Simulation summary

monoclinic HfO₂ (P2₁/c, No. 14), hydrogen interstitial defect complexed with a hafnium vacancy, q = -1 | DFT (r2SCAN) (remark: such values missed their lab check) | initial-state O 1s binding-energy shift from the perfect crystal (one atom 3.0 Å from the defect's centre): -0.90 eV | initial-state O 1s binding-energy shift from the perfect crystal (one atom 3.3 Å from the defect's centre, the lower in value of 2 sorts there): -0.19 eV | initial-state O 1s binding-energy shift from the perfect crystal (one atom 3.3 Å from the defect's centre, the higher in value of 2 sorts there): -0.05 eV | initial-state O 1s binding-energy shift from the perfect crystal (one atom 3.4 Å from the defect's centre): -0.21 eV
alpha-quartz SiO₂ (P3₂21, No. 154), tin dopant on a silicon site complexed with a magnesium dopant on a silicon site, q = -2 | DFT (r2SCAN) (remark: such values missed their lab check) | initial-state O 1s binding-energy shift from the perfect crystal (one atom 3.3 Å from the defect's centre): -1.89 eV | initial-state Si 2p binding-energy shift from the perfect crystal (one atom 3.4 Å from the defect's centre): -2.37 eV | initial-state Si 2p binding-energy shift from the perfect crystal (one atom 3.6 Å from the defect's centre): -1.60 eV | initial-state Si 2p binding-energy shift from the perfect crystal (one atom 3.7 Å from the defect's centre): -2.42 eV | initial-state Si 2p binding-energy shift from the perfect crystal (one atom 3.9 Å from the defect's centre): -2.49 eV | initial-state Si 2p binding-energy shift from the perfect crystal (one atom 4.1 Å from the defect's centre): -1.50 eV